First-principles data

formula  system  method  remark  result
HfO2(-111) (monoclinic, clean surface)  Mo atom (in ClMoO2; bonded to 2 O and Cl, and to 2 O of the surface) of the adsorbed product of the step MoO2Cl2 → MoO2Cl* + Cl*, surface coverage 0.76 nm⁻²  PBEsol ΔSCF on r²SCAN+rVV10 geometries  its lab check passed, but had no case like this; its calibration, in a metal, may not carry over; the product may have lower forms; less sure, as electrons probably drifted into a level that the hole pulls down; functionals disagree widely; less sure for a transition metal in a compound  molybdenum 3d5/2 ionisation energy referred to the adsorbate-free surface's vacuum level after calibration against a single measured line 237.61 eV
clean ruthenium (0001) surface  reaction Hf(NMe2)4 → C8H23HfN4* + H* (by C-H scission; Hf(NMe2)4 = tetrakis(dimethylamido)hafnium) at a full inhibitor layer of thiophene (bound by thiophene → C4H4S*; 2.5 per nm²), less one molecule per cell,, 1.57 nm² periodic slab, gas held at 10 Pa  transition-state theory on rev-vdW-DF2//r²SCAN+rVV10  not checked against measurements; assumes that the H is carried off; with estimated vibrations  log10 of the net turnover frequency in s⁻¹ at 150 °C, neglecting competing reactions 3.7; log10 of the net turnover frequency in s⁻¹ at 250 °C, neglecting competing reactions 1.9; log10 of the net turnover frequency in s⁻¹ at 350 °C, neglecting competing reactions 0.5
clean TiN(100)  reaction Ru(chd)(CO)3 → Ru(chd)(CO)2* + CO* (Ru(chd)(CO)3 = tricarbonyl(1,3-cyclohexadiene)ruthenium) at a full inhibitor layer of acetic acid (bound by AcOH → C2H3O2* + ½ H2; 5.6 per nm²), less one molecule per cell,, 1.78 nm² periodic slab, gas held at 10 Pa  transition-state theory on r²SCAN+rVV10  not checked against measurements; from a constrained structure, not a true saddle; its electronic state is in doubt; the product can fall back, so it assumes a further step that takes 1 s; with estimated vibrations  log10 of the net turnover frequency in s⁻¹ at 150 °C, neglecting competing reactions -12.2; log10 of the net turnover frequency in s⁻¹ at 250 °C, neglecting competing reactions -12.7; log10 of the net turnover frequency in s⁻¹ at 350 °C, neglecting competing reactions -13.1
iridium in place of an ruthenium atom in amorphous Ru37Ta37N26  averaged over the different sites  RPBE on r²SCAN geometries  not checked against measurements; a learned potential made the glass; only 1 site gave a value; sites were chosen for an easy hop of the host's atom  defect-pair binding energy with a neighbouring V_Ru (positive: attractive, negative: repulsive) 0.06 eV; E_a(vacancy hop) − E_a(Ru self-hop), from barrier difference minus vacancy binding 0.07 eV